Computed values

Crystal  Case  Method  Remark  Result
amorphous oxide of Ga and Zn in the atomic ratio 2:1  O atom (bonded to 3 Ga; 2.74 Å from the defect) at an O vacancy (charge +2; the missing O was bonded to 3 Ga; nearest metals Ga at 2.3 Å, Ga at 2.4 Å, Ga at 2.7 Å, Zn at 2.9 Å and Ga at 3.1 Å)  LAK on r2SCAN geometries  such values missed their lab check; a learned potential made the glass; includes a lasting rearrangement of the glass  nuclear quadrupole coupling constant C_Q of ¹⁷O 5.36 MHz
atomic N adsorbed on hydroxylated monoclinic ZrO2(001), with 7.5 bridging OH per nm²  coverage 0.93 per nm²  RPBE-D3//r2SCAN+rVV10  not checked against measurements; a bond of the surface opens  adsorption energy, defined as E(adsorbate/surface) − E(surface) − E(free adsorbate) -1.77 eV; E_ads (vs. ½ N2) 3.28 eV